DFT results

Within B2GP-PLYP-D3(BJ)//ωB97X-D3(BJ), the gas-phase dissociative electron attachment e⁻ + Ni(CO)2(SMe2) → Ni(CO)2⁻ + Me2S (remark: not checked against measurements; the double hybrid and the other functionals disagree; spin-contaminated) is found to have a reaction threshold energy from thermochemistry at 0 K of 2.78 eV.
the reaction Ru(CH3C(O)CC(CH3)O)(acac)* → Ru(acac)* + CH3C(O)CC(CH3)O* on Al-terminated RuAl(100) (acac: acetylacetonate) was studied in optB88-vdW//rev-vdW-DF2 (remark: the same calculation in rev-vdW-DF2 missed its lab check; the barrier may be far too high, as the path may not begin at the reactant's lowest pose), where its activation energy (E_a) relative to the adsorbed reactant state equals 2.56 eV.
an isolated Mo adatom on 1 ML pseudomorphic Ru/Mo(110) was studied in r2SCAN+rVV10 (remark: the added element's arrangement is assumed), where its energy change on exchange with a top-layer atom equals 0.309 eV.
Within RPBE ΔSCF on r2SCAN+rVV10 geometries, an O atom (in C2H3O; bonded to C, and to Al of the surface; accepting an H bond from O) of reacted acetic acid (split into C2H3O (on Al and Ni) and OH (on Al and Ni)) on bare NiAl(110) (coverage 1.08 per nm²) (remark: its lab check passed, but had no case like this; other products may be lower) is found to have a BE(O 1s) relative to the Fermi edge with single-line experimental calibration of 531.38 eV.
the reaction in which aqueous H₂O₂ oxidizes the silicon–silicon bond of the SiH₂(OH)-Si(GeH₃)₃ cluster model for SiGe (microsolvated by 3 additional H2O, c(etchant) = 1 mol/L, oxidation in multiple steps) was studied in PBE0-D3(BJ)/SMD//B3LYP-D4 (remark: this method missed its lab check), where its Gibbs free energy of the reactant complex relative to the separated reactants at 25 °C equals 17.4 kJ/mol, its free-energy difference at 25 °C (first intermediate, an adduct, minus separated reactants) equals 79.0 kJ/mol, its G_rel of intermediate 2 (adduct, 25 °C, reference: reactants at infinite separation) equals 44.4 kJ/mol, its Gibbs energy of the third transition state relative to the separated reactants (Si-O forms, Si-Si breaks, O-O breaks and 2 H transfers, 25 °C) equals 84.9 kJ/mol and its relative Gibbs energy of the post-reaction complex (25 °C, separated reactants as zero) equals -461.2 kJ/mol.
diffusion of the N vacancy along the (11-21) twin boundary in WC-type TaN was studied in RPBE (remark: not checked against measurements), where its ΔE_m ([11̄00]) equals 2.91 eV, its ΔE_m ([112̄6̄]) equals 3.16 eV, its lowest-direction migration energy relative to bulk equals -0.86 eV and its migration barrier in the easiest direction minus the bulk's, plus the segregation energy equals -2.24 eV.
Within ωB97M-V//ωB97X-D3(BJ), the gas-phase dissociation Fe(CO)(NO)2⁺ → Fe(NO)2 + CO⁺ (remark: not checked against measurements; spin-contaminated) is found to have an energy change on dissociation at 0 K of 7.33 eV.
gaseous PH2(NEtMe) (name: (ethylmethylamino)phosphine) was studied in binary-encounter-Bethe (BEB) theory on Hartree-Fock orbitals with an ωB97M-V threshold (remark: not checked against measurements), where its maximum total ionisation cross section by electron impact equals 14.5 Å² and its peak position of the electron-impact ionization cross section equals 72 eV.
Within detailed balance with unit sticking on r2SCAN+rVV10//rev-vdW-DF2, CoH(PF₃)₄ on the (0001) surface of cobalt (remark: the same calculation in rev-vdW-DF2 missed its lab check on binding energies) is found to have a log10 of the rate constant for desorption in s⁻¹ at 200 °C of 10.1, a log10 of the rate constant for desorption in s⁻¹ at 300 °C of 11.3 and a log10 of the rate constant for desorption in s⁻¹ at 400 °C of 12.1.
a 3-atom Cu cluster on α-cristobalite SiO2(101) with 4.9 Si-CH3 per nm² (lowest form found, unreacted with the surface) was studied in r2SCAN+rVV10 (remark: this method missed its lab check), where its cluster binding energy per atom vs. separated adatoms on the surface (positive = bound) equals 1.26 eV, its binding energy of one atom to the rest of the adsorbed cluster, relative to an isolated adatom (positive if bound) equals 1.47 eV, its energy per atom relative to the bulk metal equals 2.39 eV and its binding energy per atom relative to free atoms (positive = bound) equals 1.74 eV.
An O atom (neighbours Zn at 1.90 Å (which has 4 O), Zn at 1.93 Å (4 O), In at 2.04 Å (4 O); 2.77 Å from the defect) at an O vacancy holding two H (charge 0; as two H on metals; the missing O was bonded to 3 In; nearest metals In at 2.0 Å, In at 2.3 Å, In at 2.8 Å, Zn at 3.5 Å and Zn at 3.6 Å) in amorphous indium zinc oxide with an atomic In:Zn ratio of 1:5 was studied in r2SCAN ΔSCF (remark: not checked against measurements; a learned potential made the glass), where its oxygen 1s core-level binding energy minus its mean value in the film without defects equals -0.28 eV.
Within r2SCAN, Ga migration by the interstitial mechanism in C in Fd-3m (path: the lowest for long-range travel along one line, charge +1) (remark: a rival form or path lies close; this method missed its lab check) is found to have a pressure derivative of the migration barrier, dE_m/dP of -0.5 Å^3, a strain derivative of the migration barrier for biaxial strain in the (001) plane (tensile positive), minimum over orientations of -68 meV/%, a strain derivative of the migration barrier for biaxial strain in the (001) plane (tensile positive), maximum over orientations of 72 meV/%, a minimum strain derivative of the migration barrier over orientations, uniaxial stress along [110] (tensile strain positive) of -460 meV/% and a max. dE_m/dε over orientations (uniaxial stress ∥ [110], tensile ε > 0) of 393 meV/%.
Within ωB97M-V//PBE0-D3(BJ), the gas-phase reaction Nb(SiMe3)F4 → NbF4 + SiMe3 (remark: not checked against measurements) is found to have a bond dissociation enthalpy, ΔH_298 of 196.3 kJ/mol, a ΔG_r at 298 K and 1 bar of 146 kJ/mol, a ΔG_r at 500 K and 1 bar of 109 kJ/mol and a ΔG_r at 700 K and 1 bar of 73 kJ/mol.
Within transition-state theory on r2SCAN+rVV10, H2 adsorbed on non-crystalline TiO₂ with 4.1 OH nm⁻², on which O-H* + MoO₂Cl₂ → O-MoO₂Cl* + HCl has taken place (slab cell with a surface area of 1.46 nm²) (remark: not checked against measurements; one patch of a glass that a learned potential made; the precursor's own reaction is doubtful) is found to have a log10 of the prefactor of molecular desorption in s⁻¹ at 250 °C of 11.9, a log10 of the molecular desorption rate constant in s⁻¹ at 150 °C of 12.5, a log10 of the molecular desorption rate constant in s⁻¹ at 250 °C of 12.4, a log10 of the molecular desorption rate constant in s⁻¹ at 350 °C of 12.3 and a log10 of the molecular desorption rate constant in s⁻¹ at 450 °C of 12.2.
Within RPBE ΔSCF on r2SCAN+rVV10 geometries, a surface Ni atom (bonded to 12 Ni; 1.7 Å below the surface's top heavy atom; one of 16 alike) of bare Ni(100) slab (remark: about the mean of a spin-split line) is found to have a XPS chemical shift of Ni 2p3/2 from the substrate component of 0.03 eV.
An H atom (neighbours Ga at 1.59 Å (which has 3 O); nearest O at 2.75 and 2.82 Å) at an O vacancy holding two H (charge +2; as one H on metal and a hydroxyl; the missing O was bonded to 1 Ga and 3 Zn; nearest metals Ga at 1.7 Å, Zn at 2.1 Å, Zn at 2.2 Å, Zn at 2.7 Å and Ga at 3.0 Å) in amorphous In-Ga-Zn oxide (In:Ga:Zn = 1:3:2) was studied in LAK on r2SCAN geometries (remark: such values missed their lab check, which had only other elements; a learned potential made the glass; includes a lasting rearrangement of the glass), where its NQCC C_Q for ²H equals 0.070 MHz and its asymmetry η_Q of the quadrupole coupling tensor equals 0.09.
sphalerite-type Zn₀.₆₇Mg₀.₃₃O with Ge occupying 2.08% of the cation sublattice and compensating vacancies occupying 2.08% of it (fully relaxed, single Zn₃₀Mg₁₆GeO₄₈ SQS) was studied in LDA (remark: not checked against measurements), where its lattice constant a equals 4.500 Å.
A Zn interstitial in hafnon (HfSiO₄) was studied in r2SCAN (remark: this charge state isn't settled), where its d_NN(Zn–O) at q = -4 equals 1.88 Å.
Within CCSD(T)//PBE0-D3(BJ), the gas-phase reaction BeI2 → BeI + I (remark: not checked against measurements) is found to have a bond dissociation enthalpy, ΔH_298 of 384.4 kJ/mol.
the Zr adatom on Si-terminated C49 ZrSi2(021) (top atoms shifted to the lowest form found in the cut's own cell) was studied in RPBE (remark: the same calculation in r2SCAN missed its lab check on pure metals' adatoms; a lower path may exist; uses lower magnetic states in which it wasn't relaxed), where its activation energy for migration across [100] equals 1.40 eV and its total activation energy of diffusion (E_form + E_mig), direction perpendicular to [100], stoichiometric crystal at 300 °C equals 3.28 eV.
Within r2SCAN, oxygen-vacancy–hydrogen complex near the interface of an amorphous Al₂O₃ film on amorphous InGaZn₄O₇ (a-Al₂O₃ side of interface 1, d = 0.1 Å) (remark: one site in one model; a nearby site is lower; a lower state of another sort isn't counted; a lower structure may be missing; not checked against measurements) is found to have a H binding energy relative to interstitial H 4.5 Å into a-Al₂O₃, positive if bound, E_F at the CBM of a-InGaZn₄O₇ of -0.58 eV.
Within rev-vdW-DF2//r2SCAN+rVV10, the reaction SiH2Cl2(g) → SiHCl2* + H* (dissociative adsorption) at the two atoms of one dimer (bare Ge and bare Ge) on clean Ge(001)-2×1, strained by +1.5% in its plane (2.64 nm² cell) (remark: r2SCAN+rVV10 missed its lab check on barriers) is found to have a transition-state energy relative to the adsorbed state of 0.51 eV, a transition-state energy relative to the separated reactants of 0.17 eV, an E_a,rev of 1.49 eV and an overall reaction barrier, maximum energy rise from any state to a subsequent state of 0.51 eV.
Within r2SCAN+rVV10, the reaction Sr-O + H2O → Sr-OH + H-O of one molecule with one Sr-O bond in SrTiO₃ (amorphous) (attack at Sr in 7-fold O coordination, breaking a typical 2.59 Å bond to O, which has 1 Ti and 3 Sr nearest neighbors and bond angles of 106°, 110° and 118° with that bond) (remark: not checked against measurements; a learned potential made the glass; other bonds change too; the search is unsure in glasses with a metal) is found to have an energy of the unreacted molecule adjacent to the bond vs. the isolated molecule and guest-free glass of -0.27 eV.
an added Li atom in a-SiOCN (11% H) (electron chemical potential at midgap) was studied in r2SCAN+rVV10 on r2SCAN geometries (remark: not checked against measurements; the glass is a bond-switching model), where its energetically favored charge state equals 1 e.